DFT results

compound	system	functional	remark	result
amorphous In-Zn-O with In:Zn = 1:3	Zn atom (bonded to 4 O and 1 H; to 4 O without the defect; 1.83 Å from the defect) at interstitial H (charge -1; as H on metal; nearest metals Zn at 1.6 Å, Zn at 1.8 Å, Zn at 1.8 Å, Zn at 2.5 Å and Zn at 3.3 Å)	LAK on r²SCAN geometries	such values missed their lab check; a learned potential made the glass; usually not the lowest form at this charge	⁶⁷Zn NQCC (C_Q) 10.5 MHz
amorphous In-Zn oxide (In:Zn = 1:5)	Zn atom (bonded to 4 O; 2.67 Å from the defect) at an O vacancy holding one H (charge +1; as H on metal; the missing O was bonded to 1 In and 4 Zn; nearest metals Zn at 1.8 Å, Zn at 2.2 Å, In at 2.2 Å, Zn at 2.6 Å and Zn at 2.7 Å)	LAK on r²SCAN geometries	such values missed their lab check; a learned potential made the glass	⁶⁷Zn NQCC (C_Q) -16.6 MHz
amorphous In-Ga-Zn oxide (In:Ga:Zn = 1:3:6)	Zn atom (bonded to 4 O; 3.68 Å from the defect) at an O vacancy holding one H (charge -1; as H on metal; the missing O was bonded to 1 Ga and 3 Zn; nearest metals Ga at 1.8 Å, Zn at 1.9 Å, Zn at 2.2 Å, Zn at 2.6 Å and Zn at 3.3 Å)	DFT-r2SCAN	such values missed their lab check; a learned potential made the glass; metals trap two of the electrons, and in HSE06 such forms are almost never as stable as charge +1; the sign means little, as η is near 1	⁶⁷Zn NQCC (C_Q) -18.3 MHz; quadrupolar asymmetry 0.92
low-density amorphous InGaZnO₄ (4.75 g/cm³)	Zn atom (bonded to 4 O; 3.08 Å from the defect) at an O vacancy holding two H (charge +2; as one H on metal and a hydroxyl; the missing O was bonded to 2 In, 1 Ga and 1 Zn; nearest metals Ga at 1.9 Å, In at 2.2 Å, In at 2.6 Å, Zn at 2.6 Å and Zn at 3.5 Å)	HSE06 on r²SCAN geometries	such values missed their lab check; a learned potential made the glass	⁶⁷Zn NQCC (C_Q) 26.1 MHz
amorphous Ga-Zn oxide (Ga:Zn = 2:1)	Zn atom (bonded to 4 O; 2.67 Å from the defect) at interstitial H (charge -1; as H on metal; nearest metals Ga at 1.6 Å, Ga at 1.9 Å, Ga at 2.6 Å, Zn at 2.7 Å and Zn at 3.2 Å)	LAK on r²SCAN geometries	such values missed their lab check; a learned potential made the glass; usually not the lowest form at this charge	⁶⁷Zn NQCC (C_Q) 15.9 MHz
amorphous 1:1:4 indium-gallium-zinc oxide	Zn atom (bonded to 4 O; 3.55 Å from the defect) at interstitial H (charge -1; as H on metal; nearest metals Ga at 1.6 Å, In at 2.2 Å, Zn at 2.5 Å, In at 3.4 Å and Ga at 3.5 Å)	HSE06 on r²SCAN geometries	such values missed their lab check; a learned potential made the glass; usually not the lowest form at this charge; includes a lasting rearrangement of the glass	⁶⁷Zn NQCC (C_Q) 9.8 MHz
amorphous Ga-Zn-O with Ga:Zn = 1:5	Zn atom (neighbours O at 1.96 and 1.96 Å; H at 1.62 and 1.72 Å; nearest metal Zn at 2.75 Å; 1.62 Å from the defect) at an O vacancy holding two H (charge 0; as two H on metals; the missing O was bonded to 4 Zn; nearest metals Zn at 1.7 Å, Zn at 1.8 Å, Zn at 2.8 Å, Zn at 2.9 Å and Zn at 3.7 Å)	HSE06 on r²SCAN geometries	such values missed their lab check; a learned potential made the glass	⁶⁷Zn NQCC (C_Q) -16.9 MHz; quadrupolar asymmetry 0.42
amorphous In-Ga-Zn oxide (In:Ga:Zn = 1:1:2)	Zn atom (neighbours O at 1.85, 1.90 and 1.92 Å; nearest metal Zn at 2.72 Å; 1.73 Å from the defect) at an O vacancy (charge +2; the missing O was bonded to 2 In and 2 Zn; nearest metals Zn at 1.7 Å, In at 2.6 Å, Ga at 3.0 Å, Zn at 3.1 Å and Zn at 3.2 Å)	HSE06 on r²SCAN geometries	such values missed their lab check; a learned potential made the glass; includes a lasting rearrangement of the glass	⁶⁷Zn NQCC (C_Q) 58.4 MHz; quadrupolar asymmetry 0.27
amorphous 5:1:6 indium-gallium-zinc oxide	Zn atom (bonded to 4 O; 3.48 Å from the defect) at an O vacancy (charge 0; the missing O was bonded to 2 In and 1 Ga; nearest metals Ga at 1.5 Å, In at 1.8 Å, Zn at 3.2 Å, In at 3.3 Å and Zn at 3.4 Å)	HSE06 on r²SCAN geometries	such values missed their lab check; a learned potential made the glass; includes a lasting rearrangement of the glass	⁶⁷Zn NQCC (C_Q) -21.3 MHz
amorphous In-Zn-O with In:Zn = 5:1	Zn atom (bonded to 4 O; 2.68 Å from the defect) at an O vacancy (charge +2; the missing O was bonded to 1 In and 2 Zn; nearest metals In at 2.4 Å, Zn at 2.4 Å, Zn at 2.7 Å, In at 3.6 Å and In at 3.7 Å)	LAK on r²SCAN geometries	such values missed their lab check; a learned potential made the glass	⁶⁷Zn NQCC (C_Q) -23.9 MHz
amorphous In-Zn-O with In:Zn = 1:1	Zn atom (bonded to 4 O; 2.78 Å from the defect) at interstitial H (charge -1; as H on metal; nearest metals Zn at 1.7 Å, In at 1.8 Å, Zn at 2.7 Å, Zn at 2.8 Å and Zn at 2.8 Å)	DFT-r2SCAN	such values missed their lab check; a learned potential made the glass; usually not the lowest form at this charge	⁶⁷Zn NQCC (C_Q) 22.6 MHz; quadrupolar asymmetry 0.70
amorphous 2:1:1 indium-gallium-zinc oxide	Zn atom (bonded to 4 O; 3.98 Å from the defect) at an O vacancy holding one H (charge -1; as H on metal; the missing O was bonded to 3 In and 1 Zn; nearest metals Zn at 1.8 Å, In at 2.2 Å, In at 2.7 Å, In at 2.8 Å and In at 3.4 Å)	HSE06 on r²SCAN geometries	such values missed their lab check; a learned potential made the glass; it may ionize in a larger cell; metals trap two of the electrons, and in HSE06 such forms are almost never as stable as charge +1	⁶⁷Zn NQCC (C_Q) -23.2 MHz
amorphous 5:1:3 indium-gallium-zinc oxide	Zn atom (bonded to 4 O; 3.27 Å from the defect) at interstitial H (charge +1; as a hydroxyl; nearest metals Zn at 2.6 Å, In at 2.8 Å, Zn at 2.8 Å, In at 2.9 Å and Ga at 3.0 Å)	HSE06 on r²SCAN geometries	such values missed their lab check; a learned potential made the glass; includes a lasting rearrangement of the glass	⁶⁷Zn NQCC (C_Q) 29.1 MHz
amorphous In-Ga-Zn oxide (In:Ga:Zn = 2:1:2)	Zn atom (bonded to 4 O; to 5 O without the defect; 2.23 Å from the defect) at an O vacancy (charge 0; the missing O was bonded to 2 In and 2 Zn; nearest metals Zn at 1.8 Å, In at 1.9 Å, Zn at 2.2 Å, In at 2.5 Å and In at 2.9 Å)	LAK on r²SCAN geometries	such values missed their lab check; a learned potential made the glass; it may ionize in a larger cell	⁶⁷Zn NQCC (C_Q) 21.0 MHz
amorphous 3:1:2 indium-gallium-zinc oxide	Zn atom (bonded to 4 O; 2.88 Å from the defect) at interstitial H (charge +1; as a hydroxyl; nearest metals In at 2.6 Å, In at 2.7 Å, In at 2.7 Å, Zn at 2.9 Å and Ga at 3.0 Å)	HSE06 on r²SCAN geometries	such values missed their lab check; a learned potential made the glass; the structure isn't a minimum in HSE06	⁶⁷Zn NQCC (C_Q) 22.4 MHz